Computed values

According to r²SCAN with semicore states, a Ga atom (bonded to 5 O at 1.84 to 2.29 Å) in low-density a-InGaZnO4 model with ρ = 5.24 g·cm⁻³ (defect-free quenched configuration #3) (remark: such values missed their lab check; a learned potential made the glass) has a quadrupole interaction constant C_Q of the ⁷¹Ga nucleus of -9.1 MHz.